Q: What does DD-r2SCAN give for interstitial Ru in monoclinic HfO2 (space group P21/c) (net spin 2 μB at charge +2 and 1 μB at charge +1) (remark: the spin is unsure; such barriers missed their lab check, and real ones can be far lower)?
A: The electron capture barrier Eb (classical, CCD, initial charge state q = +2) is 1.87 eV and the Marcus activation energy for electron capture by the defect in charge state +2 is 1.70 eV.